Simulation summary

- LaBi2 [C2/m]: r2SCAN+rVV10 bulk modulus 54 GPa
- Ge2SiAs3 [C2/m]: r2SCAN+rVV10 net moment 0.00 μB per atom
- orthorhombic Be2MnTe3 [Imm2, no. 44]: r2SCAN+rVV10 net moment 0.00 μB per atom
- Ta9Mo2Tc9 [Pmmm]: r2SCAN meta-GGA shear modulus 140 GPa, Young's modulus 358 GPa
- CrTaO4 [P-421m]: r2SCAN+U net moment 0.00 μB per atom
- cubic Ba4GeSb4 [P-43n, no. 218]: r2SCAN+rVV10 bulk modulus 34 GPa
- cubic Bi3Co3O11 [Pn-3, no. 201]: r2SCAN meta-GGA volume 10.6 Å³ per atom
- hexagonal LiS2Ti [P63/mmc, no. 194]: r2SCAN meta-GGA largest atomic moment 0.72 μB, magnetisation 0.00 T, lead of parallel spins over the best other order -1.7 meV per magnetic atom
- cubic Co4LuZr [F-43m, no. 216]: r2SCAN meta-GGA density 9.79 g/cm³, cohesive energy 5.02 eV/atom, states at Fermi level 0.782 per eV per atom
- monoclinic Ba4Ga2H2Li2P4S2Sr [P21/c, no. 14]: r2SCAN meta-GGA shear modulus 30 GPa, Young's modulus 74 GPa
- tetragonal NbO4Sc [I41md, no. 109]: r2SCAN meta-GGA electronic permittivity by r2SCAN 5.20
- orthorhombic N4ScW2 [Pmma, no. 51], without spin polarization: r2SCAN meta-GGA energy of formation -1.03 eV per atom